With PBEsol, we obtain for a slab cut parallel to the (001) plane of NiBiSe (about 9 Å thick, with antimony in place of the outermost bismuth) a mean distance to the nearest neighbour of 2.436 Å, a height between the outermost atoms of 7.466 Å and a distance from a replaced site to the nearest atom of the rest of the film of 2.525 Å. With HSE06, we obtain for a (112̄0)-oriented Ca₂Ni₃CuSi₂ surface [P3m1] (6.0 Å slab) (remark: doubtful: it includes the strain energy of another functional's geometry) a surface energy of 1.41 J/m². Calculations on a substitutional Ag impurity at the Au site (Ag_Au) (5-fold site) in La₂PdAu₃Ge₄ [P4mm] (1 in every 12 substituted) with BEEF-vdW (remark: doubtful: it includes the strain energy of another functional's geometry) yield a substitution energy of 0.64 eV. Calculations on B2 GdCu with PBEsol yield a calculated band gap of 0.00 eV. With r2SCAN, we obtain for ordered TaW₀.₇₅Mo₀.₂₅ [Pmmm] a density of states within about 0.4 eV of the Fermi level of 0.765 states/eV per atom. With PET-OMAD-S (machine-learned potential), we obtain for a (100)-oriented CaRuSn surface [P4/nmm] (11.3 Å slab) a surface energy of 1.19 J/m². With r2SCAN+rVV10, we obtain for a substitutional Ag impurity at the Te site (Ag_Te) in hexagonal GaTe (1 in every 16 substituted) (remark: doubtful: it includes the strain energy of another functional's geometry) a substitution energy of 2.53 eV. With HSE06, we obtain for CdZn₂HgSTe₃ [Amm2] a formation energy of -0.54 eV per atom. Calculations on a substitutional Mg impurity at the Si site (Mg_Si) (site 4 of 11) in Ge₃Si₁₁ [Cm] (4.55% Mg substitution) with HSE06 yield a calculated widest gap near the Fermi level of 0.322 eV and a calculated gap between filled and empty levels of 0.000 eV. Calculations on the neutral S vacancy (V_S) (site 1 of 2) in Ge₇S₂SeTe₄ [Cm] (42-atom cell, chemical potentials of the pure elements) with HSE06 (remark: doubtful: it includes the strain energy of another functional's geometry) yield a formation energy of 2.04 eV. With OFR2, we obtain for CsKRhF₆ [P3m1] (remark: doubtful: it includes the strain energy of another functional's geometry) an energy of mixing from Cs2RhF6 and K2RhF6 in the P-3m1 structure of 18.59 meV/atom. Calculations on Sc₄Pd₅Ag [P4/mmm] with PET-OMat-S (machine-learned potential) yield a formation energy of -0.79 eV per atom. Calculations on Sc at a substitutional site (Sc_Ni) in gamma-Ni (1 in every 27 substituted) with OFR2 (remark: doubtful) yield a net spin moment of the cell of 14.35 μB. With N12, we obtain for zircon GdVO₄ a largest spin moment on one atom of 6.752 μB. Calculations on Zr substituting for Ta in TaVW4Mo2 [P-4m2] (1 in 4) with PBEsol yield a substitution energy of 0.62 eV. Calculations on a (101)-oriented AgCu₉ surface [P4/m] (12.2 Å slab) with r2SCAN+D3(BJ) yield a work function of 4.37 eV. With HSE06, we obtain for BaIn₄Ge₂ [P4₂/mnm] a density of states within about 0.4 eV of the Fermi level of 0.408 states/eV per atom. Calculations on the neutral O vacancy (Vac_O) (site 2 of 4) in VHf₂NbO₈ [Cmm2] (24-atom cell, chemical potentials of the pure elements) with PBEsol yield a formation energy of 6.01 eV. Calculations on a neutral Ba vacancy (8-fold site) in Ba3CaMg2 [P4/mmm] (24-atom cell) with HLE17 yield a density of states within about 0.4 eV of the Fermi level of 1.390 states/eV per atom. Calculations on a substitutional Te impurity at the Se site (Te_Se) in Y₅SnSe₄ [I4/m] (1 in every 12 substituted) with MACE-MPA-0 (machine-learned potential) yield a substitution energy of 0.91 eV. With r2SCAN+SOC, we obtain for the (100) surface of CsK2Au2 [Cmc21] (7.7 Å film) a work function of 1.90 eV. Calculations on Zr₁₀Ga₆N [P3̄1m] with r2SCAN yield a density of states within about 0.4 eV of the Fermi level of 0.750 states/eV per atom. With rev-vdW-DF2, we obtain for the neutral Ag self-interstitial (Agᵢ) in SrAg₆Zn₆ [C2/m] (26-site supercell) a density of states within about 0.4 eV of the Fermi level of 0.310 states/eV per atom. With r2SCAN, we obtain for TaNb2Mo3 [Amm2] a density of states within about 0.2 eV of the Fermi level of 0.647 states/eV per atom.